Rb2CsNbO4 (space group I-42m), +4.5% shear strain between [001] and [100]; GW (G0W0 from HSE06); calculated smallest direct gap: 5.655 eV
AgGe2Te3 (space group C2/c); MACE-MPA-0 (machine-learned potential); transverse speed of sound in a polycrystal: 1.770 km/s; elastic Debye temperature: 197.6 K
Ga3NAs2 (space group I-4m2), +0.8% biaxial strain in the (001) plane; HSE; calculated smallest direct gap: 0.330 eV
trigonal Pt3SeS3Te2 (space group P3m1, No. 156); vdW-DF3-opt2 (remark: doubtful: it includes the strain energy of another functional's geometry); energy of formation: -0.38 eV per atom
orthorhombic HfTaW6S12Se4 (space group Imm2, No. 44); rVV10; density of states within about 0.4 eV of the Fermi level: 0.202 states/eV per atom
tetragonal Zn4O3S (space group I-42m, No. 121); MACE-MPA-0 (machine-learned potential); elastic constant C44: 46.38 GPa; Poisson's ratio (Hill average): 0.355; longitudinal speed of sound in a polycrystal: 5.191 km/s; transverse speed of sound in a polycrystal: 2.459 km/s; elastic Debye temperature: 342.9 K
tetragonal Co3PtNi2 (space group I41/amd, No. 141), -1.2% (001) biaxial strain; GGA-PBEsol; strain normal to the (001) plane: 1.417 %
rhombohedral ordered Hg0.6Zn0.4Te (space group R3m, No. 160); r²SCAN; density: 6.959 g/cm³; mean distance to the nearest neighbour: 2.739 Å; lattice constant a: 4.515 Å; lattice constant c: 55.58 Å; mean distance from the Te site to its 4 nearest neighbours: 2.772 Å
trigonal UCu2As2 (space group P-3m1, No. 164); r²SCAN; net moment: 0.41 μB per atom
monoclinic Ti4Mo3 (space group Cm, No. 8), pressure: 10 GPa; r²SCAN; lattice constant a: 9.854 Å; lattice constant b: 3.123 Å; lattice constant c: 7.037 Å; density: 7.444 g/cm³; mean distance to the nearest neighbour: 2.617 Å; shortest distance from Mo to its first shell of neighbours: 2.555 Å
hexagonal LiYbCd (space group P-6m2, No. 187), uniaxial [11-20] strain of -4.5%, laterally clamped; r²SCAN (remark: 4f levels left out); calculated band gap: 0.00 eV
orthorhombic VTiTaB3 (space group Imm2, No. 44); r²SCAN; density: 7.748 g/cm³; mean distance to the nearest neighbour: 2.203 Å; lattice constant a: 3.162 Å; lattice constant b: 4.478 Å; lattice constant c: 9.450 Å; mean distance from the B site to its 6 nearest neighbours: 2.235 Å